Q: What does DFT-HSE06 give for a substitutional C impurity at the Sb site in antimonselite (Sb2Se3) (Wyckoff 4c, CN = 5 (Se), d_avg = 2.84 Å)?
A: The shortest C–Se separation, defect charge +1 is 1.84 Å, the Δr(C) from the lattice site, q = +1 is 1.35 Å, the shortest C–Se separation, defect charge 0 is 1.87 Å, the Δr(C) from the lattice site, q = 0 is 1.20 Å, the shortest C–Se separation, defect charge -1 is 1.90 Å and the Δr(C) from the lattice site, q = -1 is 0.91 Å.

Q: What does DFT-HSE06 give for a substitutional C impurity at the As site in monoclinic As2Se3 [P2_1/c] (occupying 4e with 3 Se neighbours at an average 2.42 Å)?
A: The shortest C–Se separation, defect charge +1 is 1.84 Å, the Δr(C) from the lattice site, q = +1 is 0.93 Å, the shortest C–Se separation, defect charge 0 is 1.87 Å, the Δr(C) from the lattice site, q = 0 is 0.99 Å, the shortest C–Se separation, defect charge -1 is 1.82 Å and the Δr(C) from the lattice site, q = -1 is 1.07 Å.